{"compound": "hexagonal intermetallic YHf₂Re₆", "space_group": "P6₃/mmc", "method": "r2SCAN", "bulk elastic modulus [GPa]": 253}
{"compound": "hexagonal YNb₃O₆ (yttrium niobium oxide)", "space_group": "P-62m", "method": "r2SCAN", "bulk elastic modulus [GPa]": 173}
{"compound": "rhombohedral ordered Ba₀.₂Sr₀.₈O", "space_group": "R-3m", "method": "r2SCAN", "bulk elastic modulus [GPa]": 89}
{"compound": "cubic RbUO₃ (rubidium uranium oxide)", "space_group": "Pm-3m", "method": "r2SCAN", "bulk elastic modulus [GPa]": 145}
{"compound": "orthorhombic KNb₂O₄ (potassium niobium oxide)", "space_group": "Pmmn", "method": "PBEsol", "bulk elastic modulus [GPa]": 99}
{"compound": "monoclinic RbYP₄O₁₂", "space_group": "P2₁/c", "method": "r2SCAN", "bulk elastic modulus [GPa]": 63}
{"compound": "orthorhombic intermetallic Sr₃Au₂Zn₃", "space_group": "Cmcm", "method": "r2SCAN+rVV10", "bulk elastic modulus [GPa]": 38}
{"compound": "tetragonal Sc₅N₇ (scandium nitride)", "space_group": "P4/mmm", "method": "r2SCAN", "bulk elastic modulus [GPa]": 121}
{"compound": "hexagonal Sc₆Ta₃C₈Br", "space_group": "P6₃/mmc", "method": "r2SCAN", "bulk elastic modulus [GPa]": 180}
{"compound": "Ni(NO3)2", "space_group": "P-1", "method": "r2SCAN+U+rVV10", "bulk elastic modulus [GPa]": 35}
{"compound": "tetragonal intermetallic Fe₆CoZn", "space_group": "P4/mmm", "method": "r2SCAN", "bulk elastic modulus [GPa]": 168}
{"compound": "monoclinic CaY₆ThC₁₀ (calcium yttrium thorium carbide)", "space_group": "Pm", "method": "r2SCAN", "bulk elastic modulus [GPa]": 99}
{"compound": "Li6Ca2Ir6As7", "space_group": "P-6", "method": "r2SCAN+rVV10", "bulk elastic modulus [GPa]": 116}
{"compound": "monoclinic Sc₃Ti₄ReN₈ (scandium titanium rhenium nitride)", "space_group": "Cm", "method": "r2SCAN", "bulk elastic modulus [GPa]": 266}
{"compound": "triclinic Ni₁₁OsP₄ (nickel osmium phosphide)", "space_group": "P1", "method": "r2SCAN", "bulk elastic modulus [GPa]": 230}
{"compound": "monoclinic GdBi₃O₆ (gadolinium bismuth oxide)", "space_group": "C2/c", "method": "r2SCAN", "bulk elastic modulus [GPa]": 33}